crystal, theory, remark, result
film of hexagonal C(0001) on InGaZnO4(11-20), r2SCAN+rVV10 with HSE06 band edges, this method failed a lab check: a barrier's change between two metals on one substrate, n-type SBH 0.79 eV; p-type SBH 2.20 eV
film of TbHg(100) on Ge(100), r2SCAN+rVV10 with HSE06 band edges, this method failed a lab check: a barrier's change between two metals on one substrate; 4f levels left out, n-type SBH 0.68 eV; p-type SBH -0.01 eV
amorphous Zr0.7Ti0.3O2 on GaP, r2SCAN with hybrid band edges, a learned potential made the glass; this method failed its lab check, electron barrier height 0.54 eV; hole barrier height 2.20 eV
TiRh3 on β-Ga2O3(100), r2SCAN with HSE06 band edges, this method failed its lab check, n-type SBH 0.39 eV; p-type SBH 3.80 eV
film of YB12(100) on CuBSe2(101), r2SCAN+rVV10 with HSE06 band edges, this method failed a lab check: a barrier's change between two metals on one substrate, n-type SBH 1.76 eV; p-type SBH 0.58 eV
film of RhSi(110) on LaYO3(100), r2SCAN+rVV10 with HSE06 band edges, this method failed a lab check: a barrier's change between two metals on one substrate, n-type SBH 2.52 eV; p-type SBH 3.83 eV
OsO2 on ZnO(10-10), r2SCAN with HSE06 band edges, this method failed its lab check, n-type SBH 0.93 eV; p-type SBH 1.57 eV
InBi on H-terminated diamond(110), r2SCAN with HSE06 band edges, this method failed its lab check, n-type SBH 4.89 eV; p-type SBH 0.41 eV
Pd contact on InGaP2(110), r2SCAN with HSE06 band edges, this method failed a lab check: a barrier's change between two contacts on one III–V crystal; this method failed a lab check: a barrier's change between two nitrides or other such compounds on Si or Ge, n-type SBH 0.95 eV; p-type SBH 0.78 eV
Sb contact on 4H-SiC(000-1), r2SCAN with HSE06 band edges, this method failed its lab check, n-type SBH 1.97 eV; p-type SBH 1.17 eV
Mo3Si contact on GaAs(100), r2SCAN with HSE06 band edges, this method failed a lab check: a barrier's change between two contacts on one III–V crystal; this method failed a lab check: a barrier's change between two nitrides or other such compounds on Si or Ge, n-type SBH 0.62 eV; p-type SBH 0.60 eV
film of ZrSi2(021) on GaP(110), r2SCAN+rVV10 with HSE06 band edges, this method failed a lab check: a barrier's change between two metals on one substrate, n-type SBH 0.99 eV; p-type SBH 1.22 eV